Simulation summary

Q: What does DFT (r2SCAN) give for Nb10ZrN (space group P4/nmm, tetragonal)?
A: The theoretical band gap is 0.00 eV.

Task: estimate the DFT (r2SCAN) result for NbTa2Y3O12 (space group C2/c, monoclinic).
Answer: volume 12.3 Å³/atom

Q: What does vdW-DF3-opt2 give for NbTe3 (space group Cmcm, orthorhombic)?
A: The density is 7.52 g/cm³, the energy above competing phases is 0 meV/atom and the states at Fermi level is 0.48 per eV per atom.

Q: What does the bands' velocities (r²SCAN, with PBEsol's spin-orbit correction) give for TaV2P (space group Cmcm)?
A: The plasma energy in r2SCAN, with any correction for spin-orbit coupling is 3.33 eV.

Task: estimate the r²SCANh result for AlCuSiAs2S (space group C222_1, orthorhombic).
Answer: theoretical band gap 1.25 eV

Task: estimate the HSE06+D3 result for InGe2Se (space group P-3m1, trigonal).
Answer: theoretical band gap 0.85 eV

Task: estimate the r²SCAN+rVV10 result for GaAsHCl (space group P3m1, trigonal).
Answer: density 3.53 g/cm³, energy above competing phases 20 meV/atom and cohesive energy 3.01 eV/atom

Q: What does hybrid DFT (HSE06) give for AgTlI2 (space group I4/mcm, tetragonal)?
A: The theoretical least direct gap is 2.05 eV and the theoretical band gap with spin-orbit coupling is 1.73 eV.